Calculated properties

We ran DFT-LDA on rock-salt CaS in Fm3̄m, no. 225 ((111) biaxial strain, ε = +0.8%) and found that its calculated smallest direct gap is 2.866 eV. Experimentally, unstrained CaS (NaCl type, Fm-3m) has a smallest direct gap of 5.34 eV (single crystal, 2 K, direct gap at X point). We ran GW (G0W0 from PBEsol) on B3N2P in I-4m2 (+2% biaxial strain in the (100) plane) and found that its calculated smallest direct gap is 2.384 eV. When B₂NP in I4̄2d, no. 122 (+1.5% biaxial strain in (110), no Poisson relaxation) is calculated with rVV10, the calculated smallest direct gap is 2.478 eV. We ran GGA-PBEsol on GeSiC₂ in P4̄m2, no. 115 and found that its calculated smallest direct gap is 1.748 eV.